Calculated properties

DFT (r2SCAN) predicts that Mo1 N2 Zr1 (space group P-3m1) (remark: doubtful: it includes the strain energy of another functional's geometry) has a formation energy of -0.98 eV per atom.
SevenNet-0 (machine-learned potential) gives SnHfSi2O8 (space group Pmmm) a formation energy of -2.38 eV per atom.
vdW-DF-C09 predicts that Ba2 La1 O6 Sb1 (space group R-3) has an average volume per atom of 16.2 Å³ per atom.
PET-OMat-S (machine-learned potential) predicts that Hf1 N3 Nb1 Ti1 (space group I4mm) has a formation energy of -1.52 eV per atom.
PET-MAD-S 1.6 (machine-learned potential) predicts that MgHgS2 (space group R3m) has a Voigt–Reuss–Hill shear modulus of 16.01 GPa, a Hill Young's modulus E_H of 43.85 GPa, an elastic constant C11 of 82.80 GPa, an elastic constant C12 of 46.48 GPa, an elastic constant C13 of 39.32 GPa and an elastic constant C33 of 86.70 GPa.
DFT (r2SCAN) predicts that CsKSn2Cl6 (space group P4/mmm) has a calculated minimum vertical band gap of 0.811 eV.
DFT (LDA) gives B5 In1 N6 (space group P3m1) (remark: doubtful: it includes the strain energy of another functional's geometry) a formation energy of -0.83 eV per atom.
PET-OMAD-S (machine-learned potential) gives Nb1 Ti1 (space group Pm-3m) a Voigt–Reuss–Hill shear modulus of 2.02 GPa, a Hill Young's modulus E_H of 6.01 GPa, an elastic constant C11 of 117.7 GPa, an elastic constant C12 of 115.5 GPa, an elastic constant C44 of 3.01 GPa and a ν_VRH of 0.491. In the lab, Ti0.5Nb0.5 (alloy, β, Im-3m) shows a Young's modulus of 85 GPa (polycrystal, annealed 800 C, water quenched).